Simulation summary

1. AlCuAg (Imm2, orthorhombic), neutral Ag vacancy, 27-site supercell, all Δμ = 0 relative to the elemental phases: DFT (LDA) (remark: doubtful: it includes the strain energy of another functional's geometry) energy of formation 1.34 eV
2. MoW2TaSe8 (Pmm2, orthorhombic), neutral Ta-on-W antisite (site 1 of 2), 24-site supercell, all Δμ = 0 relative to the elemental phases: PBE+D3(BJ) energy of formation -0.67 eV
3. RhF3 (R-3c), neutral F vacancy, 32-atom cell, Rh-rich: MACE-MPA-0 (machine-learned potential) energy of formation 1.52 eV
4. ordered WS1.5Se0.5 (Pmn21, orthorhombic), neutral S-on-Se antisite, 24-site supercell, all Δμ = 0 relative to the elemental phases: PBE+D3(BJ) energy of formation -0.61 eV